r2SCAN meta-GGA gives an In atom (neighbours O at 2.01, 2.13, 2.15 and 2.20 Å; H at 1.88 Å; nearest metal Ga at 3.07 Å; 1.88 Å from the defect) at an O vacancy holding one H (charge -1; as H on metal; the missing O was bonded to 2 In and 1 Zn; nearest metals In at 1.9 Å, In at 2.0 Å, In at 2.6 Å, Ga at 3.2 Å and Ga at 3.3 Å) in amorphous InGaZnO<sub>4</sub> quenched at 270 K/ps (remark: not checked against measurements; a learned potential made the glass; metals trap two of the electrons, and in HSE06 such forms are almost never as stable as charge +1; includes a lasting rearrangement of the glass; without the cell's charged background, about 0.2 eV higher per unit of positive charge; with the core hole its sign may differ) an In 1s XPS binding energy shift (initial-state approximation) referenced to the mean of all In sites in the defect-free film of 0.17 eV and a change in the atom's initial-state In 1s binding energy on introducing the defect of 0.63 eV.